DFT results

Crystal, Symmetry, Case, Theory, Lowest zone-centre optic mode frequency (negative when imaginary) [cm^-1]
La6InSe8, Fm-3m, -, DFT (PBEsol), 48.98
Au2GaSn2, "Cmc2_1, No. 36", -, MACE-MPA-0 (machine-learned potential), 26.21
GeInMg2Sr, "I4mm, No. 107", -, PET-MAD-S 1.6 (machine-learned potential), 46.24
Sc2SbSe, R-3m, -, HSE06 hybrid DFT, 142.1
Mn2Zn5Ga, Pbam, -, PET-OMat-S (machine-learned potential), 62.21
Co4FeMn2Ni5, "Pmm2, No. 25", -, MACE-MPA-0 (machine-learned potential), 108.3
gamma-HZr, -, "+1.6% equibiaxial strain in (001), other strain components zero", DFT (PBEsol), 141.2
GeSc4Se8Sn, "R3m, No. 160", -, MACE-MPA-0 (machine-learned potential), 38.48
C28H16N2, "C2/c, No. 15", external pressure of 3 GPa, rVV10, 13.70
F2InTl, "Amm2, No. 38", -, PET-MAD-S 1.6 (machine-learned potential), -95.66
Cl6Hf2Rb, "P-31m, No. 162", -, DFT-LDA, -103.2
MnNi4, "I4/m, No. 87", -, r2SCAN meta-GGA, 196.4
LuO6SbZr, "P312, No. 149", -, DFT (PBEsol), 79.60
Cu3PbSe2Te2, "Fmm2, No. 42", -, DFT (PBEsol), 49.29
Fe3N2, R-3c, -, r2SCAN meta-GGA, 158.4
C2H6O6, P21/c, at 3 GPa, PET-MAD-S 1.6+D3(BJ) (machine-learned potential), 65.20
W3As4, I4/mmm, -, PET-OMAD-S (machine-learned potential), 64.28
C16H30Si2, P-1, at 2 GPa, HSE06+D3(BJ), 68.63
Ga2Ir, "Fm-3m, No. 225", -, PET-MAD-S 1.6 (machine-learned potential), 153.6
Cu2HgS2SeSiTe, "Cm, No. 8", -, SevenNet-l3i5 (machine-learned potential), 24.93
LaLu5Ni2Ru4, "I4/mmm, No. 139", -, HSE06 hybrid DFT, 50.19
Sb4Se7Si, "P-3m1, No. 164", -, rVV10, -68.71
In7Ti, "Fm-3m, No. 225", -, HSEsol, 35.10
AgAu3In2Sn3, "P3m1, No. 156", -, DFT (PBEsol), 19.35
FeRh2Al3, P4/mmm, -, PET-OMat-S (machine-learned potential), 119.2
LiHgPS4, I-4, -, PET-MAD-S 1.6+D3(BJ) (machine-learned potential), 46.98
AuCu8, "I4/mmm, No. 139", -, SevenNet-l3i5 (machine-learned potential), 97.66
CaPb2Te3, "P-3m1, No. 164", -, DFT (PBEsol), 47.77
AlInTe2, "Cm, No. 8", -, PET-OMAD-S (machine-learned potential), 28.84
MnZn12, "Im-3, No. 204", -, PET-OMat-S (machine-learned potential), 55.12
AgF6TlV, "F-43m, No. 216", -, PET-OMat-S (machine-learned potential), 30.33
Ga2Pd3, "P-3m1, No. 164", -, PET-MAD-S 1.6 (machine-learned potential), 97.12